Calculated properties

tetragonal PtIrW₂ [#123] / vdW-DF-cx / N(E) within ~0.2 eV of EF 0.578 states/eV per atom / avg. Fermi velocity vF 4.796 10⁵ m/s / energy relative to the Pmm2 phase 46.61 meV per atom
BaFeO3 [Pm-3m], -1.5% biaxial strain in the (001) plane / LDA+U / N(E) within ~0.2 eV of EF 0.161 states/eV per atom / spin polarization near EF 71.50 % / largest on-site spin moment 3.606 Bohr magnetons / ΔE vs. the undeformed cell 5.253 meV per atom / average in-plane stress (tensile positive) -4.678 GPa